DFT results

rev-vdW-DF2 on r²SCAN+rVV10 geometries run on amorphous Si36N22C28H54 (SiCN:H, [H] = 39 at.%), reaction Si-H + HCl → Si-Cl + H2 of one molecule with one Si-H bond, at one 1.5 Å bond picked for a low product, with the attacked Si bonded to 1 H, 1 N and 2 C, and the leaving H to 1 Si (remark: not checked against measurements; the glass is a bond-switching model) finished: energy of the unreacted molecule adjacent to the bond vs. the isolated molecule and guest-free glass = -0.38 eV
r²SCAN+rVV10 run on carbon-doped oxide (SiCOH) with two CH3 for every three Si (amorphous Si27C18O45H54 model), reaction Si-O + HBr → Si-Br + H-O of one molecule with one Si-O bond, at one 1.62 Å bond picked as typical, with the attacked Si bonded to 4 O, and the leaving O to 2 Si at an angle of 139° to the bond (remark: not checked against measurements; the glass is a bond-switching model) finished: energy of the unreacted molecule adjacent to the bond vs. the isolated molecule and guest-free glass = -0.38 eV
r²SCAN+rVV10 run on BPSG (Si28B6P4O75 model, Si:B:P = 14:3:2), reaction Si-O + NH3 → Si-NH2 + H-O of one molecule with one Si-O bond, at one 1.66 Å bond picked for a low transition state, with the attacked Si bonded to 4 O, and the leaving O to 1 P and 1 Si at an angle of 123° to the bond (remark: not checked against measurements; the glass is a bond-switching model; other bonds change too; includes a lasting rearrangement of the glass) finished: energy of the unreacted molecule adjacent to the bond vs. the isolated molecule and guest-free glass = -0.64 eV
rev-vdW-DF2 on r²SCAN+rVV10 geometries run on amorphous hydrogenated silicon carbide (a-SiC:H) containing 42 at.% hydrogen (Si40C44H60 model), reaction Si-CH3 + NH3 → Si-NH2 + CH4 of one molecule with one Si-CH3 bond, at one 1.88 Å bond picked as typical, with the attacked Si bonded to 4 C, and the leaving C to 3 H and 1 Si at angles of 106°, 108° and 120° to the bond (remark: not checked against measurements; the glass is a bond-switching model) finished: energy of the unreacted molecule adjacent to the bond vs. the isolated molecule and guest-free glass = 0.08 eV